First-principles data

According to PBEsol, Fe2 La9 Sn3 (P-3m1) has an electronic density of states near the Fermi level (within about 0.4 eV) of 0.780 states/eV per atom.